Simulation summary

- Li2NbBiO6 (lithium niobium bismuth oxide) in R3, No. 146, uniaxial strain ε = +1% along [0001]: DFT (PBE) atomic volume 12.5 Å³/atom
- AuCu2Sn3 in Cm, -0.75% biaxial strain in the (001) plane: r2SCAN+D3(BJ) atomic volume 19.6 Å³/atom